Formula  Space group  System  Theory  Cell volume per atom [Å³/atom]
Ga3B3As4Sb2  P3m1  -  PBEsol  20
monoclinic AgZnGaS3  #8  (001)-plane biaxial strain: -1%  PET-OMAD-S (machine-learned potential)  20